PET-OMat-S (machine-learned potential) run on trigonal AgCuCl2 (P3m1) finished: volume per atom = 23.0 Å³/atom